First-principles data

When melt-quenched amorphous Al0.69Y0.31OxNy (N/(N+O) = 0.3) is calculated with r2SCAN with HSE06's shift (remark: a learned potential made the glass), the calculated E_Tauc is 4.32 eV and the n at 633 nm is 1.926. We ran r2SCAN with HSE06's shift on melt-quenched amorphous Hf0.82Lu0.18OxNy (N/(N+O) = 0.5) (remark: a learned potential made the glass) and found that its calculated E_Tauc is 3.12 eV and its n at 633 nm is 2.473.